{"formula": "C_Si near the nitrided SiO2/4H-SiC(11-20) interface", "case": "0.9 Å into the 4H-SiC from interface 1, at a site bonded to 1 C + 2 N + 1 O", "xc": "HSE06", "remark": "one site in one model; shallow levels aren't counted", "thermodynamically stable charge state with EF at the 4H-SiC valence band maximum [e]": 1, "equilibrium charge state at EF = EC in 4H-SiC [e]": 0.00}
{"formula": "C vacancy near the interface of Al2O3 on the (0001) face of 4H-SiC", "case": "site bound to 4 Si in 4H-SiC, 4.0 Å from interface 1, where its (0001) silicon face meets Al2O3", "xc": "HSE06", "remark": "one site in one model; shallow levels aren't counted", "thermodynamically stable charge state with EF at the 4H-SiC valence band maximum [e]": 2, "equilibrium charge state at EF = EC in 4H-SiC [e]": -2}